Relaxed structures from a DFT study of Pd on Si's site at the 30° Shockley partial in Si (Fd-3m)

They can include metastable forms and reference structures, such as a clean host or a free molecule. Learned potentials proposed many of the starting structures, and made any amorphous part.

The defect in the dipole's cell (PdSi575, charge -1, net moment 1 μB), relaxed in r2SCAN:
576
Lattice="20.5541 -18.8822 0.9265 19.5229 18.8822 -0.7957 0 0 15.3992" pbc="T T T"
Si 11.99 9.035 -0.329
Si 27.569 9.822 -0.255
Si 16.499 5.892 -0.157
Si 25.388 6.666 -0.164
Si 25.364 9.016 -0.179
Si 14.228 9.822 -0.214
Si 14.248 12.193 -0.203
Si 16.552 3.535 -0.087
Si 23.235 3.527 -0.063
Si 23.177 5.88 -0.121
Si 18.726 6.67 -0.126
Si 18.705 9.027 -0.145
Si 20.929 9.808 -0.136
Si 20.935 12.165 -0.111
Si 23.156 12.949 -0.133
Si 16.492 12.964 -0.129
Si 16.542 15.326 -0.061
Si 23.19 15.306 -0.07
Si 21.025 2.74 -0.044
Si 18.789 16.108 -0.029
Si 12.38 -0.411 0.14
Si 18.92 -0.397 0.082
Si 14.552 0.39 0.067
Si 21.126 0.386 0.065
Si 25.769 -2.749 0.249
Si 12.422 -2.778 0.267
Si 10.288 -6.035 0.44
Si 10.284 -3.727 0.437
Si 30.323 -3.46 0.394
Si 30.308 -5.844 0.479
Si 8.048 -6.728 0.559
Si 32.57 -2.659 0.626
Si 5.874 -2.773 0.67
Si 5.949 -0.391 0.847
Si 3.784 0.409 0.938
Si 39.527 -0.406 1.071
Si 37.329 0.394 1.11
Si 4.061 2.764 1.161
Si 6.33 3.531 1.241
Pd 32.814 -0.431 1.328
Si 6.376 5.896 1.316
Si 33.123 3.592 1.457
Si 33.133 5.932 1.49
Si 8.625 6.652 1.513
Si 28.709 6.709 1.625
Si 28.691 9.049 1.64
Si 10.874 9.856 1.566
Si 9.185 -0.623 1.717
Si 10.95 2.695 1.677
Si 30.934 2.809 1.719
Si 13.136 5.883 1.673
Si 26.512 5.889 1.748
Si 15.353 9.038 1.723
Si 13.174 3.519 1.758
Si 26.563 3.534 1.806
Si 19.845 5.881 1.808
Si 15.366 6.674 1.751
Si 22.063 6.663 1.803
Si 22.038 9.016 1.785
Si 17.586 9.816 1.774
Si 24.255 9.798 1.753
Si 24.253 12.147 1.774
Si 17.599 12.176 1.797
Si 19.831 12.957 1.821
Si 24.494 0.386 1.947
Si 17.683 2.745 1.86
Si 24.362 2.741 1.861
Si 19.901 3.526 1.869
Si 19.878 15.315 1.889
Si 22.106 16.107 1.878
Si 15.6 -0.399 2.04
Si 22.285 -0.401 1.979
Si 28.921 -0.369 1.99
Si 11.246 0.369 2.037
Si 17.806 0.392 2.003
Si 17.955 -16.12 2.1
Si 20.181 -15.321 2.081
Si 20.182 -3.535 2.111
Si 15.726 -2.754 2.128
Si 22.401 -2.754 2.115
Si 20.236 -12.964 2.153
Si 15.818 -12.162 2.209
Si 22.466 -12.179 2.167
Si 15.821 -9.812 2.233
Si 22.486 -9.819 2.195
Si 18.036 -9.027 2.194
Si 24.718 -9.04 2.239
Si 18.016 -6.674 2.179
Si 24.712 -6.677 2.217
Si 13.571 -5.907 2.245
Si 20.234 -5.89 2.168
Si 13.528 -3.553 2.193
Si 26.923 -3.525 2.209
Si 26.944 -5.889 2.29
Si 9.169 -2.884 2.328
Si 29.151 -2.704 2.273
Si 29.201 -9.846 2.394
Si 11.389 -9.068 2.356
Si 11.376 -6.729 2.375
Si 31.445 -6.64 2.44
Si 6.942 -5.957 2.502
Si 6.96 -3.618 2.545
Si 31.008 0.568 2.478
Si 33.677 -5.829 2.611
Si 33.694 -3.428 2.624
Si 7.254 0.366 2.695
Si 35.972 -2.732 2.78
Si 2.71 -0.406 2.856
Si 0.519 0.399 2.905
Si 36.148 -0.366 2.994
Si 33.974 0.521 3.15
Si 7.477 2.707 3.148
Si 34.197 2.843 3.379
Si 32.03 6.712 3.437
Si 9.748 3.436 3.533
Si 9.753 5.828 3.471
Si 11.99 9.04 3.517
Si 29.806 3.709 3.579
Si 29.792 6.018 3.564
Si 11.988 6.657 3.569
Si 14.222 9.844 3.624
Si 27.584 9.808 3.591
Si 14.233 12.223 3.627
Si 14.319 2.737 3.724
Si 27.668 2.761 3.736
Si 16.495 5.887 3.692
Si 23.187 5.88 3.726
Si 18.722 6.668 3.723
Si 25.399 6.67 3.679
Si 18.705 9.026 3.701
Si 25.37 9.021 3.668
Si 20.93 9.808 3.711
Si 20.942 12.167 3.733
Si 16.481 12.978 3.715
Si 23.166 12.95 3.713
Si 21.033 2.741 3.802
Si 16.546 3.528 3.763
Si 23.242 3.525 3.782
Si 16.523 15.342 3.777
Si 23.212 15.309 3.773
Si 18.77 16.114 3.821
Si 18.962 -0.396 3.918
Si 25.543 -0.399 3.92
Si 14.441 0.387 3.947
Si 21.168 0.388 3.9
Si 27.723 0.393 3.86
Si 21.27 -16.115 3.996
Si 23.513 -15.321 4.02
Si 19.059 -2.75 4.025
Si 12.228 -0.428 4.046
Si 16.89 -15.292 4.055
Si 23.573 -12.962 4.094
Si 16.921 -12.943 4.118
Si 19.139 -12.163 4.088
Si 19.148 -9.808 4.116
Si 21.371 -9.029 4.117
Si 21.353 -6.673 4.102
Si 16.903 -5.892 4.106
Si 23.579 -5.896 4.127
Si 16.851 -3.539 4.052
Si 23.534 -3.539 4.061
Si 12.416 -2.775 4.123
Si 25.757 -2.748 4.097
Si 25.816 -12.186 4.157
Si 25.844 -9.818 4.178
Si 14.713 -9.03 4.169
Si 14.693 -6.681 4.158
Si 28.096 -6.653 4.243
Si 12.509 -9.838 4.253
Si 28.084 -9.034 4.291
Si 10.245 -5.916 4.296
Si 30.332 -5.822 4.334
Si 10.225 -3.555 4.3
Si 30.351 -3.43 4.268
Si 8.046 -6.728 4.409
Si 5.916 -2.793 4.511
Si 32.627 -2.673 4.604
Si 6.129 -0.43 4.633
Si 3.921 0.391 4.738
Si 39.452 -0.398 4.931
Si 30.904 0.651 4.882
Si 37.244 0.407 4.978
Si 4.081 2.755 4.999
Si 32.971 -0.352 5.083
Si 6.344 3.52 5.073
Si 6.384 5.889 5.156
Si 33.124 3.66 5.313
Si 30.925 2.91 5.447
Si 33.133 5.984 5.359
Si 8.63 6.649 5.357
Si 10.874 9.851 5.416
Si 10.923 2.681 5.542
Si 13.127 5.873 5.524
Si 28.699 6.723 5.524
Si 28.688 9.058 5.515
Si 13.16 3.504 5.611
Si 26.504 5.896 5.605
Si 15.359 6.671 5.595
Si 22.065 6.662 5.647
Si 15.349 9.038 5.56
Si 22.039 9.015 5.632
Si 17.585 9.814 5.617
Si 24.255 9.795 5.601
Si 24.25 12.144 5.626
Si 17.601 12.176 5.634
Si 17.688 2.745 5.705
Si 24.351 2.744 5.719
Si 19.905 3.527 5.714
Si 26.549 3.543 5.654
Si 19.848 5.881 5.654
Si 19.834 12.956 5.662
Si 19.885 15.315 5.724
Si 22.116 16.108 5.714
Si 15.635 -0.4 5.845
Si 28.956 -0.352 5.753
Si 17.832 0.392 5.823
Si 24.452 0.389 5.84
Si 20.176 -15.32 5.937
Si 22.255 -0.401 5.858
Si 17.946 -16.113 5.962
Si 20.232 -12.961 6.005
Si 22.462 -12.174 6.02
Si 22.486 -9.814 6.046
Si 18.04 -9.02 6.047
Si 18.015 -6.669 6.035
Si 20.232 -5.888 6.021
Si 13.534 -3.556 6.041
Si 20.179 -3.534 5.963
Si 15.732 -2.754 5.969
Si 22.396 -2.753 5.967
Si 11.092 0.349 5.986
Si 15.827 -12.145 6.061
Si 15.824 -9.799 6.087
Si 24.72 -9.034 6.091
Si 24.715 -6.67 6.067
Si 13.576 -5.909 6.088
Si 26.949 -5.878 6.139
Si 26.921 -3.511 6.059
Si 29.155 -2.689 6.127
Si 29.202 -9.849 6.242
Si 11.389 -9.069 6.183
Si 11.379 -6.732 6.177
Si 31.445 -6.647 6.298
Si 9.144 -2.876 6.306
Si 6.937 -5.961 6.356
Si 6.943 -3.624 6.422
Si 33.687 -5.876 6.488
Si 33.719 -3.503 6.548
Si 2.763 -0.404 6.642
Si 7.094 0.393 6.644
Si 35.987 -2.753 6.653
Si 0.564 0.399 6.7
Si 36.155 -0.39 6.922
Si 9.143 -0.622 6.958
Si 7.447 2.724 7.017
Si 33.955 0.43 7.079
Si 34.16 2.791 7.201
Si 9.745 5.831 7.324
Si 32.024 6.736 7.304
Si 9.732 3.443 7.388
Si 29.844 3.576 7.435
Si 29.823 5.928 7.42
Si 11.984 6.652 7.419
Si 11.992 9.032 7.367
Si 27.568 9.824 7.446
Si 16.501 5.89 7.535
Si 25.386 6.669 7.534
Si 18.706 9.026 7.547
Si 25.363 9.018 7.52
Si 14.232 9.816 7.476
Si 14.255 12.184 7.485
Si 14.333 2.737 7.57
Si 27.66 2.77 7.582
Si 16.553 3.533 7.608
Si 23.232 3.529 7.635
Si 23.176 5.882 7.578
Si 18.727 6.669 7.57
Si 20.931 9.807 7.559
Si 20.936 12.164 7.581
Si 23.157 12.948 7.563
Si 16.499 12.956 7.564
Si 16.555 15.316 7.631
Si 23.191 15.305 7.624
Si 27.83 0.422 7.678
Si 21.023 2.741 7.655
Si 18.799 16.106 7.668
Si 21.285 -16.117 7.838
Si 12.381 -0.411 7.84
Si 18.919 -0.396 7.782
Si 25.625 -0.394 7.751
Si 14.554 0.39 7.766
Si 21.124 0.387 7.764
Si 16.861 -15.312 7.911
Si 23.526 -15.325 7.859
Si 23.579 -12.965 7.937
Si 19.13 -12.172 7.94
Si 16.842 -3.535 7.904
Si 23.533 -3.535 7.911
Si 19.05 -2.749 7.877
Si 25.759 -2.746 7.948
Si 16.908 -12.955 7.972
Si 25.822 -12.194 8.002
Si 19.145 -9.815 7.967
Si 25.844 -9.824 8.025
Si 14.707 -9.029 8.024
Si 21.369 -9.031 7.968
Si 14.683 -6.68 8.013
Si 21.355 -6.674 7.951
Si 16.893 -5.889 7.959
Si 23.581 -5.893 7.976
Si 12.423 -2.779 7.966
Si 12.49 -9.805 8.113
Si 28.083 -9.04 8.14
Si 28.088 -6.659 8.093
Si 10.289 -6.037 8.141
Si 10.284 -3.728 8.138
Si 30.328 -3.441 8.13
Si 30.324 -5.833 8.189
Si 8.047 -6.727 8.259
Si 5.876 -2.775 8.366
Si 32.601 -2.709 8.49
Si 5.95 -0.393 8.537
Si 3.786 0.408 8.625
Si 39.557 -0.408 8.756
Si 37.37 0.397 8.803
Si 4.061 2.763 8.859
Si 6.33 3.529 8.939
Si 32.825 -0.376 8.995
Si 6.375 5.893 9.014
Si 33.119 3.609 9.169
Si 33.132 5.947 9.201
Si 8.625 6.647 9.211
Si 28.698 6.727 9.34
Si 28.686 9.062 9.349
Si 10.875 9.84 9.265
Si 9.183 -0.624 9.415
Si 10.95 2.694 9.376
Si 30.911 2.875 9.389
Si 13.136 5.879 9.371
Si 15.369 6.665 9.445
Si 15.359 9.024 9.413
Si 13.174 3.516 9.456
Si 26.55 3.545 9.51
Si 19.844 5.883 9.507
Si 26.505 5.898 9.453
Si 22.062 6.664 9.503
Si 22.037 9.017 9.485
Si 17.591 9.807 9.469
Si 24.254 9.799 9.453
Si 24.251 12.148 9.473
Si 17.608 12.166 9.49
Si 19.837 12.951 9.516
Si 17.682 2.747 9.56
Si 24.352 2.745 9.564
Si 19.901 3.528 9.569
Si 19.888 15.308 9.584
Si 22.114 16.105 9.574
Si 15.601 -0.398 9.742
Si 22.272 -0.4 9.685
Si 28.836 -0.375 9.67
Si 11.245 0.367 9.735
Si 17.807 0.394 9.704
Si 24.475 0.391 9.657
Si 17.964 -16.117 9.802
Si 20.189 -15.321 9.78
Si 20.178 -3.535 9.811
Si 15.727 -2.752 9.828
Si 22.394 -2.753 9.815
Si 20.238 -12.963 9.853
Si 15.821 -12.158 9.915
Si 22.468 -12.179 9.866
Si 15.821 -9.809 9.937
Si 22.485 -9.82 9.895
Si 18.037 -9.026 9.895
Si 24.718 -9.041 9.939
Si 18.015 -6.673 9.88
Si 24.708 -6.678 9.917
Si 13.571 -5.904 9.948
Si 20.232 -5.89 9.868
Si 13.528 -3.551 9.894
Si 26.902 -3.527 9.912
Si 26.939 -5.891 9.992
Si 9.168 -2.884 10.028
Si 29.127 -2.707 9.99
Si 30.902 0.611 9.987
Si 29.2 -9.853 10.093
Si 11.387 -9.062 10.069
Si 11.375 -6.724 10.081
Si 31.45 -6.66 10.145
Si 6.941 -5.957 10.203
Si 6.959 -3.618 10.245
Si 33.701 -5.908 10.33
Si 33.745 -3.544 10.389
Si 7.249 0.364 10.392
Si 36.014 -2.778 10.492
Si 2.729 -0.409 10.547
Si 0.545 0.396 10.595
Si 36.298 -0.424 10.715
Si 34.132 0.367 10.835
Si 7.475 2.704 10.847
Si 34.2 2.748 11.038
Si 9.746 3.431 11.232
Si 9.751 5.822 11.171
Si 32.034 6.701 11.154
Si 11.991 9.026 11.218
Si 29.802 3.706 11.285
Si 29.792 6.016 11.269
Si 11.987 6.647 11.269
Si 14.234 9.8 11.324
Si 27.581 9.811 11.301
Si 14.259 12.161 11.333
Si 14.319 2.738 11.425
Si 27.66 2.766 11.434
Si 16.494 5.887 11.393
Si 23.184 5.882 11.429
Si 18.722 6.667 11.424
Si 25.395 6.673 11.386
Si 18.704 9.025 11.402
Si 25.367 9.024 11.371
Si 20.93 9.808 11.412
Si 20.942 12.165 11.435
Si 16.497 12.945 11.416
Si 23.165 12.95 11.414
Si 21.031 2.742 11.505
Si 16.545 3.529 11.464
Si 23.24 3.527 11.487
Si 16.552 15.302 11.489
Si 23.212 15.309 11.475
Si 18.791 16.102 11.521
Si 18.961 -0.394 11.623
Si 25.535 -0.399 11.625
Si 14.44 0.388 11.648
Si 21.167 0.389 11.609
Si 27.71 0.399 11.569
Si 21.274 -16.118 11.697
Si 23.515 -15.323 11.719
Si 19.058 -2.749 11.727
Si 12.227 -0.427 11.746
Si 16.882 -15.323 11.755
Si 16.915 -12.965 11.82
Si 23.573 -12.964 11.794
Si 19.133 -12.176 11.788
Si 19.143 -9.819 11.816
Si 21.366 -9.035 11.817
Si 21.349 -6.678 11.801
Si 16.902 -5.893 11.807
Si 23.574 -5.9 11.827
Si 16.85 -3.539 11.753
Si 23.523 -3.543 11.761
Si 12.415 -2.773 11.824
Si 25.741 -2.749 11.799
Si 25.815 -12.19 11.857
Si 25.841 -9.822 11.878
Si 14.713 -9.032 11.873
Si 14.692 -6.682 11.86
Si 28.09 -6.664 11.941
Si 12.511 -9.845 11.961
Si 28.081 -9.043 11.991
Si 10.242 -5.911 11.999
Si 30.328 -5.845 12.032
Si 10.223 -3.551 12.001
Si 30.344 -3.458 11.967
Si 8.043 -6.724 12.114
Si 5.916 -2.792 12.212
Si 32.633 -2.745 12.304
Si 6.128 -0.43 12.335
Si 3.92 0.39 12.443
Si 30.971 0.587 12.445
Si 39.516 -0.413 12.632
Si 33.03 -0.433 12.74
Si 37.333 0.387 12.684
Si 4.08 2.754 12.7
Si 6.343 3.517 12.773
Si 6.382 5.885 12.856
Si 33.152 3.564 13.01
Si 30.943 2.84 13.112
Si 33.146 5.914 13.053
Si 8.628 6.643 13.057
Si 10.871 9.838 13.115
Si 10.922 2.681 13.242
Si 13.126 5.871 13.227
Si 28.706 6.708 13.234
Si 28.691 9.048 13.219
Si 13.159 3.503 13.312
Si 26.506 5.894 13.308
Si 15.36 6.665 13.302
Si 15.352 9.03 13.273
Si 22.036 9.016 13.335
Si 17.587 9.809 13.324
Si 24.252 9.797 13.305
Si 24.247 12.145 13.329
Si 17.605 12.169 13.347
Si 29.009 -0.365 13.415
Si 17.687 2.747 13.407
Si 24.356 2.742 13.422
Si 19.903 3.528 13.417
Si 26.556 3.541 13.361
Si 19.846 5.883 13.356
Si 22.063 6.663 13.351
Si 19.837 12.953 13.367
Si 19.889 15.311 13.434
Si 22.118 16.107 13.418
Si 15.633 -0.4 13.546
Si 17.829 0.394 13.526
Si 20.176 -15.323 13.637
Si 22.264 -0.401 13.564
Si 24.467 0.388 13.554
Si 17.951 -16.128 13.663
Si 20.232 -12.966 13.706
Si 22.461 -12.177 13.719
Si 22.484 -9.818 13.745
Si 18.036 -9.03 13.747
Si 18.014 -6.676 13.734
Si 20.23 -5.892 13.721
Si 13.534 -3.556 13.741
Si 20.178 -3.536 13.664
Si 26.911 -3.517 13.75
Si 15.731 -2.754 13.669
Si 22.395 -2.755 13.671
Si 11.089 0.349 13.687
Si 15.824 -12.166 13.761
Si 15.821 -9.815 13.787
Si 24.717 -9.038 13.791
Si 24.712 -6.674 13.765
Si 13.575 -5.909 13.788
Si 26.945 -5.885 13.836
Si 29.143 -2.705 13.814
Si 29.199 -9.857 13.942
Si 11.388 -9.069 13.884
Si 11.378 -6.732 13.877
Si 31.441 -6.664 13.997
Si 9.142 -2.872 14.007
Si 6.934 -5.958 14.059
Si 6.941 -3.621 14.125
Si 33.698 -5.932 14.169
Si 33.732 -3.584 14.225
Si 35.994 -2.783 14.337
Si 7.09 0.394 14.349
Si 2.768 -0.405 14.356
Si 0.571 0.394 14.421
Si 36.201 -0.421 14.576
Si 9.141 -0.62 14.661
Si 7.447 2.724 14.718
Si 33.986 0.249 14.799
Si 34.15 2.66 14.917
Si 9.745 5.832 15.026
Si 32.033 6.709 14.987
Si 9.731 3.443 15.089
Si 29.882 3.508 15.138
Si 29.843 5.878 15.113
Si 11.983 6.654 15.122
Si 14.332 2.738 15.271
Si 27.68 2.755 15.279
Si 27.905 0.412 15.378
Si 21.283 -16.119 15.541
Si 25.677 -0.396 15.452
Si 16.832 -15.35 15.609
Si 23.523 -15.328 15.56
Si 23.576 -12.969 15.638
Si 19.121 -12.186 15.639
Si 16.842 -3.537 15.604
Si 23.54 -3.535 15.611
Si 19.05 -2.751 15.578
Si 16.899 -12.985 15.671
Si 25.818 -12.199 15.701
Si 19.141 -9.825 15.666
Si 25.84 -9.831 15.725
Si 14.706 -9.036 15.72
Si 21.366 -9.036 15.668
Si 14.682 -6.685 15.71
Si 21.355 -6.677 15.651
Si 16.893 -5.892 15.657
Si 23.583 -5.894 15.676
Si 12.494 -9.826 15.802
Si 28.076 -9.049 15.838
Si 28.081 -6.672 15.79
